{"formula": "oxidation of the Si-Si bond in the SiGe cluster model SiF3-Si(SiH3)2GeH3 by aqueous H2O2", "case": "1 M etchant, +3 explicit H2O, multi-step oxidation", "xc": "B3LYP-D4/C-PCM", "remark": "this method missed its lab check", "Gibbs energy rise at 25 °C (between the two points that set ωB97M-V's barrier) [kJ/mol]": 47.5}
{"formula": "amorphous-phase InGaZnO4", "case": "O atom (bonded to 2 In, 1 Ga and 1 Zn; 3.80 Å from the defect) at an O vacancy with one H 2.7 Å away (charge -1; as H on metal; the missing O was bonded to 1 In and 3 Zn; the metals nearest to the vacant site are In at 1.4 Å, Zn at 2.2 Å, Zn at 2.4 Å, Zn at 3.0 Å and In at 3.2 Å)", "xc": "LAK on r²SCAN geometries", "remark": "such values missed their lab check; a learned potential made the glass; metals trap two of the electrons, and in HSE06 such forms are almost never as stable as charge +1; includes a lasting rearrangement of the glass", "quadrupole coupling C_Q of ¹⁷O [MHz]": 2.22}
{"formula": "SnS-type monolayer of SnSiS2 (Si and S above, Sn and S below)", "case": "paraelectric phase, on the ferroelectric lattice", "xc": "LDA", "remark": "not checked against measurements; the gap closes away from the polar form, so it's sensitive to the k-mesh", "energy relative to the polar form [meV per 4-atom cell]": 336.80}
{"formula": "TaN", "sg": "Fm-3m", "case": "unsupported 1.76-nm-thick nanosheet with (100) faces, made, 8-layer slab", "xc": "RPBE on rescaled r²SCAN geometries", "remark": "not checked against measurements", "excess energy over the bulk crystal (0 K) [eV/atom]": 0.017, "excess energy per nominal surface area (0 K) [J/m²]": 0.23}